TaCu2 in #191
functional: HSE
remark: without LO-TO splitting
highest-frequency Γ mode without LO–TO splitting: 242 cm-1

Hf4ZnGaO2 in #187
functional: SevenNet-0 (machine-learned potential)
Voigt–Reuss–Hill shear modulus: 69.06 GPa
Hill-averaged Young's modulus: 181.3 GPa
c11: 224.1 GPa
c12: 100.8 GPa
c13: 138.3 GPa
c33: 272.1 GPa